## amorphous In-Ga-Zn oxide (In:Ga:Zn = 10:1:1), O atom (bonded to 4 In at 2.07 to 2.34 Å), defect-free, quenched sample 7
r²SCAN with semicore states results
remark: such values missed their lab check; a learned potential made the glass
quadrupole coupling C_Q of ¹⁷O: -2.80 MHz

## F-covered Si(100)-p(2×1) with all dimers doubly occupied (one F per dimer Si), N atom (in C2H6N; bonded to 2 C, and to Si of the surface) of reacted Ti(NMe2)4 (split into C6H18FN3Ti (with F from the slab, with no bond to the surface) and C2H6N (on Si)), areal coverage of 0.85 per square nanometer
r²SCAN+rVV10 results
remark: other products may be lower
bond length N-C: 1.46 Å
bond length N-Si (to the surface): 1.72 Å
height above the adsorbate-free surface's top heavy atom: 0.0 Å

## monoclinic hafnium oxide, complex of a S atom occupying an O lattice site and a S atom occupying an O lattice site, charge +1, spin 1/2, on the O site with 3 Hf at a mean 2.08 Å and the O site with 3 Hf at a mean 2.08 Å, about C1 symmetry, nucleus: O with 4 Hf at 2.14 to 2.26 Å, 2.97 Å from the atom with the most spin
PBEsol on HSE06 geometries results
remark: this charge is never the stable one; the sign means little, as η is near 1
quadrupole coupling eQVzz/h of ¹⁷O: -0.59 MHz

## Ni substituting for Al at the metastable form of the coincidence interface of RuAl(110) with O-terminated α-quartz SiO2(0001), most stable site, one solute atom per 1.26 nm², matched at 10:6 surface cells, rotated by 0°, SiO2 strained by 1.1% and -1%
r²SCAN results
remark: an idealized interface, with no sites tried inside the SiO2; the partner has distorted; the clean interface may be only metastable; the host has moments that may be an artifact; the interface was relaxed in a higher electronic state
shortest Ni-Al distance from the solute: 2.39 Å
shortest Ni-Ru distance from the solute: 2.54 Å
shortest Ni-O distance from the solute: 3.07 Å
Bader charge of the Ni solute: -0.43 e
Hirshfeld magnetic moment of the Ni solute: 0.33 μB
Voronoi volume of the Ni solute: 13.3 Å³

## niobium trialuminide (I4/mmm), N at an interstitial site, energetically preferred site, N with 5 Al and 1 Nb neighbors
r²SCAN results
Bader charge of N: -2.67 e
Bader volume of N: 14.0 Å³

## bare AlN(10-10), C atom (bonded to 2 C and F) of intact adsorbed hexafluorobutadiene, coverage 1.08 per nm²
PBEsol ΔSCF on r²SCAN+rVV10 geometries results
remark: not checked against measurements; at best metastable, as a reacted form is lower; less sure, as electrons probably drifted into a level that the hole pulls down
core-level C 1s binding-energy shift (relative to C bonded to 2 C and F in gaseous C4F6): -1.93 eV

## vanadium disilicide (P6222), bound P–vacancy pair, with the vacancy on the Si site,
r²SCAN results
remark: not checked against measurements
log10 of the vacancies per host atom needed to trap half of the P (100 °C): -86.6
log10 of the vacancies per host atom needed to trap half of the P (400 °C): -48.4
log10 of the vacancies per host atom needed to trap half of the P (800 °C): -30.7

## [Ru(C6H4O2)2(OH)(H2O)]²⁻ in aqueous solution, octahedral, doublet, ligand bound by 4 phenolic O; ligand, in any protonation state: catecholate
ωB97M-V/SMD//B3LYP-D4 with no outer waters results
HOMO energy: -6.726 eV
LUMO energy (may be a diffuse state): 0.669 eV
continuum solvation energy: -784.2 kJ/mol
dipole moment (about the center of mass): 8.58 D

## amorphous oxide with a metal composition of In:Ga:Zn = 3:1:2, O atom (bonded to 2 In and 1 Ga; 3.80 Å from the defect) at an O vacancy holding one H (charge -1; as H on metal; the missing O was bonded to 1 In and 3 Zn; nearest metals Zn at 1.7 Å, Zn at 1.9 Å, In at 2.0 Å, Zn at 2.1 Å and Zn at 3.3 Å)
r²SCAN results
remark: not checked against measurements; a learned potential made the glass; it may ionize in a larger cell; metals trap two of the electrons, and in HSE06 such forms are almost never as stable as charge +1; without the cell's charged background, about 0.2 eV higher per unit of positive charge; with the core hole its sign may differ
initial-state O 1s binding-energy shift (relative to its element's mean in the defect-free film): 0.00 eV
initial-state O 1s binding-energy shift (relative to the same atom without the defect): 0.06 eV

## C (Fd-3m), Mg on C's site next to Sn on C's site, charge +2, spin 1, about C3v symmetry, nucleus: C with 3 C at 1.49 to 1.62 Å, 1 Mg at 1.87 Å and 1 Sn at 2.29 Å, 3.1 Å from the atom with the most spin, mean of 3 alike
r²SCAN on HSE06 geometries results
remark: probably depends on the cell's size
net spin on the atom (in its Voronoi cell): 0.148 electrons

## Mo(N(CH3)2)4 adsorbed on Mo(321) precovered with 16.2 B per nm², 1.67 nm² of surface per periodic cell
optB88-vdW//rev-vdW-DF2 results
remark: the same calculation in rev-vdW-DF2 missed its lab check on clean surfaces; includes a transfer of charge that depends on the cell, and is probably overstated; an adsorbed state may be short-lived; the clean surface was searched harder than the layer; it binds differently on the clean surface
change in adsorption energy from the clean surface (positive if weaker): 2.56 eV

## 4H-silicon carbide (P63mc), complex of a Ti atom occupying a Si lattice site and a Cl atom occupying a C lattice site, most stable configuration of each charge state
r²SCAN results
remark: not checked against measurements
lowest principal value of the elastic dipole (positive if it expands the crystal) (charge +3, Fermi level at the valence band top): 1.0 eV
middle principal value of the elastic dipole (positive if it expands the crystal) (charge +3, Fermi level at the valence band top): 31.3 eV
highest principal value of the elastic dipole (positive if it expands the crystal) (charge +3, Fermi level at the valence band top): 31.3 eV